{"compound": "Y₂Pd₂Co", "space_group": "Immm, no. 71", "system": "external pressure of 15 GPa", "method": "SevenNet-l3i5 (machine-learned potential)", "cell volume per atom [Å³ per atom]": 17.9}
{"compound": "MgCd2Hg2S5", "space_group": "R3m", "method": "hybrid DFT (HSE06)", "computed minimum direct band gap [eV]": 1.423}